## monoclinic gallia, vacancy-H pair (Va_Ga–H_i), on the Ga site with 4 O neighbours at a mean 1.84 Å, net spin 2 μB at charge +2 and 1 μB at charge +1
DD-r2SCAN results
remark: the same atoms are lower as another defect; the carrier changes its orbital on the way; one vibration describes it poorly; such barriers missed their lab check, and real ones can be far lower
Marcus capture barrier (electron capture at charge +2): 0.28 eV

## CaF2 (Fm-3m), Y on Ca's site next to a vacancy of F, in its lowest form at each charge
HSE results
remark: not checked against measurements
change in formation energy at a hydrostatic volume change of -1.5% (charge 0): 21 meV
change in formation energy at a hydrostatic volume change of +1.5% (charge 0): -23 meV
change in formation energy at -2% biaxial strain in the (001) plane in the most favourable orientation (charge 0): 36 meV
change in formation energy at +2% biaxial strain in the (001) plane in the most favourable orientation (charge 0): -51 meV
change in formation energy at -1% strain under uniaxial stress along [110] in the most favourable orientation (charge 0): 2 meV
change in formation energy at +1% strain under uniaxial stress along [110] in the most favourable orientation (charge 0): -10 meV

## 4H-SiC (P63mc), As on Si's site next to vanadium (V, which isn't a vacancy) on Si's site, 4H polytype, charge +1, spin 1/2, on the hexagonal site of Si and the quasi-cubic site of Si, about Cs symmetry
PBEsol on HSE06 geometries results
net spin on all the As atoms: 0.02 electrons
net spin on all the C atoms: 0.01 electrons
net spin on all the Si atoms: 0.08 electrons
net spin on all the V atoms: 0.89 electrons

## perovskite BaZrO3 with 1 Al for Zr and 1 Nb for Zr in 8 formula units, lowest arrangement found, stress-free, space group Pm-3m, pseudocubic axes a ≤ b ≤ c
GGA-PBEsol results
remark: the same calculation in PBEsol on the r2SCAN+rVV10 structure missed its lab check; its symmetry isn't settled
optical permittivity along a: 5.00
optical permittivity along b: 5.00
optical permittivity along c: 5.00

## OH⁻ attack on a SiF3-NHBH2 cluster representing SiBN with Si–N bond rupture in aqueous medium, 3 further explicit waters, etchant at 1 mol/L, associative path
ωB97M-V/SMD//B3LYP-D4 results
remark: this method missed its lab check
electronic energy of the reactant complex relative to the separated reactants: -39.6 kJ/mol
electronic energy of the first transition state relative to the separated reactants (Si-O forms and H transfer): -30.3 kJ/mol
electronic energy of the intermediate relative to the separated reactants (adduct): -149.6 kJ/mol
electronic energy of the second transition state relative to the separated reactants (Si-N breaks and 2 H transfers): -43.0 kJ/mol
electronic energy of the product complex relative to the separated reactants: -197.9 kJ/mol

## orthorhombic titanium disilicide (Fddd), free-standing (010) nanofilm (thickness 0.62 nm), with a the shortest axis and c the longest, 9 atomic layers, both faces Si-terminated and cut 0.72 Å above the next Ti layer, with 4.9 N atoms/nm² adsorbed in an ordered layer on the top face
PBEsol on rescaled r2SCAN geometries results
remark: this method missed its lab check on elements' work functions; partly reconstructed from the ideal cut
work function (mean of the top and bottom faces): 5.07 eV

## gaseous CoCp(CO)(NMe3), name: carbonyl(cyclopentadienyl)(trimethylamine)cobalt
binary-encounter-Bethe (BEB) theory on Hartree-Fock orbitals with an ωB97M-V threshold results
remark: not checked against measurements; a ground state's spin is unsure
total electron-impact ionization cross section at 8 eV: 0.416 Å²
total electron-impact ionization cross section at 10 eV: 1.31 Å²
total electron-impact ionization cross section at 12 eV: 2.29 Å²
total electron-impact ionization cross section at 15 eV: 3.92 Å²
total electron-impact ionization cross section at 20 eV: 8.43 Å²
total electron-impact ionization cross section at 30 eV: 16.2 Å²

## α-aluminium oxide, As incorporated on the O sublattice (AsO), net spin 0 μB at charge +1 and 1 μB at charge 0
DD-r2SCAN results
remark: a lower electronic state was found; other motions may carry the capture; one vibration describes it poorly; such barriers missed their lab check, and real ones can be far lower
Marcus capture barrier (hole capture at charge 0): 0.69 eV

## the gas-phase ion-pair formation e⁻ + RuH(hfac)(CO)2 → RuH(hfac)(CO)⁻ + CO⁺ + e⁻, hfac: hexafluoroacetylacetonato
r2SCAN-D4//ωB97X-D3(BJ) results
remark: not checked against measurements
thermochemical threshold energy at 0 K: 13.86 eV

## cubic carbon (Fd-3m), Ar interstitial (Ar_i), neutral
r2SCAN + T-matrix and Boltzmann transport results
remark: this method missed its lab check
lattice thermal conductivity at 300 K (1e17 defects/cm³): 2320 W/(m K)
lattice thermal conductivity at 300 K (1e18 defects/cm³): 2170 W/(m K)
lattice thermal conductivity at 300 K (1e19 defects/cm³): 1480 W/(m K)
lattice thermal conductivity at 300 K (1e20 defects/cm³): 589 W/(m K)

## reaction of Al(CH3CH(CH2)CH3)2* with TiI4* to form Al(CH3CH(CH2)CH3)2I* and TiI3* on Al-terminated Al3Ti(110)
harmonic transition-state theory on r2SCAN+rVV10//rev-vdW-DF2 results
remark: the same calculation in rev-vdW-DF2 missed its lab check on barriers; may include the slab's own magnetism
log10 of the forward rate constant in s⁻¹ (200 °C, per site at unit coverages): 5.0
log10 of the forward rate constant in s⁻¹ (300 °C, per site at unit coverages): 6.2
log10 of the forward rate constant in s⁻¹ (400 °C, per site at unit coverages): 7.1
log10 of the backward rate constant in s⁻¹ (300 °C, per site at unit coverages): 6.9

## interstitial Zn near the a-SiO2/a-InGaZnO4 interface (model 2), 3.9 Å into the amorphous SiO2 from interface 2, bonded to 3 O at charge +2, unbonded at charge 0, Fermi level at the VBM of amorphous InGaZnO4, against hcp Zn
HSE results
remark: one site in one model; not converged with the cell's size; its depth differs with its charge; a hybrid's energy for a metal is a doubtful reference; not checked against measurements
formation energy (charge +2): -5.90 eV

## vacuum-separated ZrO2 (101) slab containing 8 cation planes and constructed from the non-centrosymmetric orthorhombic structure (space group Pca2_1), polar axis c, with 3 × (O replaced by NH) on each face per 37 Å² cell
r2SCAN+rVV10 results
remark: not checked against measurements; it may have no barrier to the lower form; only metastable
mean bond length of O bound to 3 cations (at the polarization's positive face): 2.13 Å
mean Bader charge of O bound to 3 cations (at the polarization's positive face): -1.37 e

## initial complex of HfH3I with SiH4 on the gas-phase ligand-exchange pathway to HfH4 + SiH3I, singlet
ωB97X-D3(BJ) results
Hf-I distance (bond that the reaction breaks): 2.67 Å
Hf-I Mayer bond order (bond that the reaction breaks): 1.12
Si-H distance (bond that the reaction breaks): 1.51 Å
Si-H Mayer bond order (bond that the reaction breaks): 0.78
Hf-H distance (bond that the reaction forms): 2.23 Å
Hf-H Mayer bond order (bond that the reaction forms): 0.15

## CuAu-I ordered In0.5Ga0.5As (P-4m2), Ir incorporated on the Ga sublattice (IrGa), an ordered alloy, in its lowest form at each charge
r²SCAN results
remark: not checked against measurements
relaxation volume (charge +2, Fermi level at the valence band top): 1.0 Å³
relaxation volume (charge +2, Fermi level at the conduction band bottom): 31.8 Å³
slope of the formation energy with tensile biaxial strain in the (001) plane (charge +2, Fermi level at the valence band top): -63 meV/%
slope of the formation energy with tensile strain under uniaxial stress along [100] of the tetragonal cell (charge +2, Fermi level at the valence band top): -31 meV/%

## m-hafnium dioxide, Ba-Cu pair (Ba_Hf–Cu_i), charge 0, spin 1/2, about C1 symmetry, nucleus: O with 1 Cu at 1.93 Å and 3 Hf at 2.11 to 2.22 Å, 1.93 Å from the atom with the most spin
PBEsol on HSE06 geometries results
isotropic ¹⁷O hyperfine coupling a: -34.3 MHz
axial ¹⁷O hyperfine coupling b (A∥ = a + 2b): -19.2 MHz
quadrupole coupling eQVzz/h of ¹⁷O: -3.56 MHz
net spin on the atom (in its Voronoi cell): 0.115 electrons

## rs-GaN with 16.7 cation% Zn and 16.7 cation% Ge, stress-free, one quasi-random Ga32Zn8Ge8N48 cell
r²SCAN results
remark: not checked against measurements
lattice constant a: 4.230 Å

## ordered Hf0.5Zr0.5O2 (Pc), La-vacancy pair (LaHf–VO), an ordered alloy, in its lowest form at each charge
DD-r2SCAN results
remark: not checked against measurements
transition level above valence band (0/-1): 4.99 eV
pressure coefficient of the transition level's height above the valence band (0/-1): 8 meV/GPa
pressure coefficient of the transition level's depth below the conduction band (0/-1): 6 meV/GPa

## zincblende zinc(II) selenide (F-43m)
r²SCAN results
distance from Se to Zn (the 4 nearest Zn): 2.45 Å
stretching force constant between Se and Zn (the 4 nearest Zn): 3.9 eV/Å²

## wurtzite AlN (P63mc), Ca on Al's site next to a vacancy of N, charge +1, spin 1/2, about Cs symmetry, nucleus: Al with 3 N at 1.82 to 1.84 Å, 3.75 Å from the atom with the most spin
PBEsol on HSE06 geometries results
remark: the isotropic part lacks core polarization
isotropic ²⁷Al hyperfine coupling a: -2.26 MHz
axial ²⁷Al hyperfine coupling b (A∥ = a + 2b): 2.54 MHz

## the gas-phase dissociation MnCp(CO)2(PF3) → MnCp(CO)2 + PF3
PBE0-D3(BJ)//ωB97X-D3(BJ) results
remark: not checked against measurements; the double hybrid and the other functionals disagree; a ground state's spin is unsure
bond dissociation energy at 0 K: 1.94 eV

## Rh(CH2CHCH2)3(a) → Rh(CH2CHCH2)2(a) + CH2CHCH2(a) on Rh(211) precovered with 7.3 × 10¹⁴ CO/cm², 1.78 nm² cell
r2SCAN+rVV10//rev-vdW-DF2 results
remark: the same calculation in rev-vdW-DF2 missed its lab check on clean surfaces' barriers; any barrier to entering the layer is left out; the slab's lower magnetic state isn't used
energy of the transition state relative to the gas-phase reactant: -3.25 eV

## W(NtBu)2(NMe2)2 adsorbed on a free monolayer of MoS2, with one top S in 16 missing, coverage 0.72 per nm², intact
r2SCAN+rVV10 results
remark: the gap nearly closes, so it's sensitive to the cell and method
shortest nonbonded distance from adsorbate H to surface S: 2.87 Å

## Pt(111)/wz-Al0.67Sc0.33N(0001)/Pt(111) heterostructure under short-circuit conditions, 8 cation planes thick, ordered alloy with zigzag chains of the rarer cation, fcc Pt strained to fit the film, abrupt single-domain model, with Sc in place of all the outermost cations at its top interface, polarized toward the top interface
TASK on r2SCAN+rVV10 geometries results
remark: the same calculation in HSE06 missed its lab check
electron barrier (interface that the polarization points away from): 2.45 eV
electron barrier (interface that the polarization points toward): 3.64 eV
hole barrier (interface that the polarization points away from): 1.60 eV
hole barrier (interface that the polarization points toward): 0.41 eV